When FeCo3 (Pmmn, orthorhombic) is calculated with r2SCAN, the magnetic moment is 1.15 μB per atom. When C4H6N4O3S2 (P-1) (at 3 GPa) is calculated with r²SCAN+D3(BJ), the computed smallest direct gap is 3.452 eV. When Mo4CuGeC2 (P-6m2, hexagonal) is calculated with r²SCAN+SOC, the density of states within about 0.2 eV of the Fermi level is 0.558 states/eV per atom. We ran PET-OMat-S (machine-learned potential) on V5Pt7 (C2/m, monoclinic) and found that its shear modulus (Hill average) is 106.9 GPa, its Young's modulus (Hill average) is 276.8 GPa, its Poisson's ratio (Hill average) is 0.295, its longitudinal speed of sound in a polycrystal is 4.876 km/s, its transverse speed of sound in a polycrystal is 2.630 km/s and its elastic Debye temperature is 358.4 K. We ran LDA on MgZnC (P4_222, tetragonal) and found that its onset of strong absorption (10 per μm) is 1.920 eV, its reflectance at 589 nm is 35.73 %, its refractive index at 589 nm is 3.865, its extinction coefficient at 589 nm is 0.623, its refractive index at 193 nm is 1.652 and its extinction coefficient at 193 nm is 2.717. We ran r2SCAN on NiAgAl3 (Cm, monoclinic) and found that its density of states within about 0.2 eV of the Fermi level is 0.262 states/eV per atom. We ran MACE-MPA-0 (machine-learned potential) on In2Zr2Se3S3 (Pm, monoclinic) and found that its lowest optical phonon at the zone centre (negative if imaginary) is 28.42 cm⁻¹. When CsCuC2 (P4/mmm, tetragonal) is calculated with HSE06, the volume is 29.1 Å³ per atom.